Computed values

| Compound | Symmetry | Case | Method | Remark | Result |
|---|---|---|---|---|---|
| monoclinic C6FI2N3O6 | C2, monoclinic | at 1 GPa | HSE06+D3 | - | longest C bond length in the first coordination shell 1.473 Å; relative volume change -9.870 % |
| monoclinic C3H9Br2IS | C2/c, monoclinic | at 2 GPa | HSE | - | relative volume change -21.00 % |
| C24H15F6O8BiS8 | P-1 | - | SevenNet-l3i5+D3(BJ) (machine-learned potential) | - | wavenumber of the lowest-lying optical phonon at the Brillouin zone centre (negative if imaginary) -883.1 1/cm |
| Al2PAs | P-4m2 | - | GGA-PBEsol | without LO-TO splitting | highest phonon wavenumber at q = 0 (without LO–TO splitting) 437 1/cm |
| rhombohedral CuHfO3 | R-3, rhombohedral | - | r²SCAN | - | D_calc 8.523 g cm⁻³; avg. NN distance rNN 2.031 Å; lattice constant a 5.310 Å; c 13.89 Å; average distance from the Cu site to its 6 nearest neighbors 2.128 Å |
| tetragonal V7Cu | I4/mmm, tetragonal | - | PET-OMAD-S (machine-learned potential) | - | volume 13 Å³ per atom |
| tetragonal WCo3Al2 | P4/mmm, tetragonal | - | EAM (force field) | doubtful: it relaxed to a cell whose proportions differ from the given one's by over 8% | isotropic shear modulus μ (Hill approximation) 39.34 GPa; Young's modulus (Voigt–Reuss–Hill average) 106.5 GPa; C11 198.8 GPa; C12 80.27 GPa; C13 116.2 GPa; C33 116.5 GPa |
| Ni3Cu7 | C2/m | +3% biaxial strain in the (010) plane | r²SCAN | - | volume 11 Å³ per atom |
| Y2Ni2Al | Immm | - | GGA-PBEsol | - | ΔEf -0.5 eV/atom |
| trigonal Mn2Co3In | P-3m1, trigonal | - | SOGGA | - | volume 12 Å³ per atom |
| rocksalt neptunium nitride | - | - | DFT-LDA | - | elastic-constant Debye temperature TD 330.5 K |
| hexagonal VCrP | P-62m, hexagonal | lattice parameters set to TiCrP values | TM | - | DOS near EF (about ±0.2 eV) 0.980 states/eV per atom |
| hexagonal RhCo5 | P-62m, hexagonal | - | HSE | - | calculated energy band gap 0.0 eV |
| Hf3SSeTe4 | P3m1 | - | r²SCAN | doubtful: it includes the strain energy of another functional's geometry | ΔEf -1.2 eV/atom |
| orthorhombic CuPbMg2O4 | Pmm2, orthorhombic | lattice parameters set to CdPbMg2O4 values | rev-vdW-DF2 | - | calculated energy band gap 0.0 eV |
| monoclinic Ta3HfO8 | P2/c, monoclinic | - | r²SCAN-L | doubtful: it includes the strain energy of another functional's geometry | E − E(I4/mmm ordering) -14.66 meV/atom |